Computed values

## LiMg14Sn (space group #38), neutral Li-on-Mg antisite defect (site 7 of 7), 32-atom supercell
PW91 results
near-Fermi-level density of states (DOS, window half-width ≈ 0.4 eV): 0.390 states/eV per atom